{"formula": "gas-phase reaction CI2 → CI + I", "xc": "PBE0-D3(BJ)", "bond dissociation enthalpy at 298 K [kJ/mol]": 202.5, "reaction entropy at 298 K and 1 bar [J/(mol K)]": 115}
{"formula": "gas-phase dissociative ionization e⁻ + InCl2(Me-amd) → InCl(Me-amd)⁺ + Cl + 2 e⁻", "case": "Me-amd: N,N'-dimethylacetamidinato", "xc": "r2SCAN-D4//ωB97X-D3(BJ)", "remark": "not checked against measurements", "thermochemical threshold energy at 0 K [eV]": 10.46}